First-principles data

Crystal & Symmetry & System & Theory & Shortest interatomic distance to Tl at the core in charge state -1 [Å] & net atomic charge of Tl at the dislocation core from Löwdin population analysis, charge state -1 [e] & Distance of the lowest-energy site from the dislocation core centre, charge state -1 [Å] & Percentage excess in Voronoi volume, in the pristine core, at its preferred site in charge state -1 [%] \\
\hline
Si & Fd$\bar{3}$m & substitutional Tl on the Si site at the 90° Shockley partial dislocation, Burgers vector 1/6⟨112⟩, line along ⟨110⟩, glide plane (111), core structure: glide set, with the single-period reconstruction, one defect per 15.4 Å of line & r²SCAN & 2.56 & -0.20 & 3.5 & 6.3 \\